Calculated properties

HCHO(ads) → CH2(ads) + O(ads) on acetylacetonate-covered Mo(110) (2.3 ligands/nm²) (1.75 nm² cell, acac: acetylacetonate) was studied in rev-vdW-DF2 (remark: this method missed its lab check on clean surfaces' barriers; the layer has a lower arrangement that the search missed; any barrier to entering the layer is left out), where its TS energy vs. gas-phase reactant equals -1.50 eV. Within rev-vdW-DF2, the reaction HCOOH* → HCOO* + H* on Ru(0001) precovered with 1.3 (Cp) per nm² (1.59 nm² cell) (remark: this method missed its lab check on clean surfaces' barriers; any barrier to entering the layer is left out) is found to have a TS energy vs. gas-phase reactant of -0.65 eV.